Calculated properties

| Compound | Symmetry | Method | ΔEf [eV/atom] |
|---|---|---|---|
| CdCaAsI | P-6m2, no. 187 | GGA-PBE | -0.7 |